{"formula": "Cs₃LaI₆", "sg": "P4₂/m", "case": "Cl-for-I substitution (5-fold site), 1 of 24 replaced", "xc": "PBEsol", "energy of substitution [eV]": -0.74}
{"formula": "Ir2Co3Ag", "sg": "P3m1", "case": "(11-20) surface, 4.0 Å film", "xc": "PBEsol", "nearest-neighbor distance averaged over all atoms [Å]": 2.399, "z_max − z_min of the slab's atomic positions [Å]": 2.919, "minimum nearest-neighbour distance [Å]": 2.174}
{"formula": "HfPt₄Se₁₀", "sg": "P-3m1", "case": "neutral interstitial Se, supercell of 45 atoms", "xc": "r2SCAN+D3(BJ)-ATM", "electronic DOS in a window of about ±0.4 eV centered on the Fermi energy [states/eV per atom]": 0.172}
{"formula": "Cs3ClBr2", "sg": "P-3m1", "xc": "PBEsol+D3(BJ)", "electron effective mass m* [m_e]": 0.37}
{"formula": "Tl2PdClBr3", "sg": "Amm2", "xc": "HISS", "calculated lowest direct band-gap energy E_dir [eV]": 3.027}
{"formula": "Ni₂SeTe₂", "sg": "P-1", "case": "(100) surface, slab thickness = 10.9 Å", "xc": "PBEsol", "electronic DOS in a window of about ±0.2 eV centered on the Fermi energy [states/eV per atom]": 0.620}
{"formula": "kieserite-type H₂MnSeO₅", "xc": "PBEsol+DMFT", "remark": "not the ground state", "largest long-lived d-shell local moment in the paramagnetic state [μB]": 4.847, "maximum equal-time d-shell moment [μB]": 4.862}
{"formula": "SrPdTe", "sg": "I4₁md", "case": "(110) surface, slab thickness = 4.7 Å", "xc": "r2SCAN", "calculated band gap Eg [eV]": 0.73}
{"formula": "PbCdBr₂I₂", "sg": "C2/m", "xc": "PET-MAD-S 1.6+D3(BJ) (machine-learned potential)", "lowest optical-branch frequency at the BZ center (negative for an imaginary mode) [1/cm]": 32.12}
{"formula": "VFePtPd", "sg": "I-4m2", "case": "neutral antisite Fe on the Pd sublattice, vs. pure elements, 32 atoms/cell", "xc": "BEEF-vdW", "remark": "doubtful: it includes the strain energy of another functional's geometry", "formation energy [eV]": -0.05}
{"formula": "MnAu₄Ag", "sg": "P4/mmm", "xc": "HSEsol", "remark": "not the ground state", "electronic DOS in a window of about ±0.2 eV centered on the Fermi energy [states/eV per atom]": 0.274, "spin polarization near the Fermi level [%]": -9.73, "maximum local spin moment [μB]": 4.495}
{"formula": "Sr2PtH6", "sg": "Cmce", "case": "(110) surface, 10.2 Å film", "xc": "HSE06", "electron affinity χ [eV]": 1.60}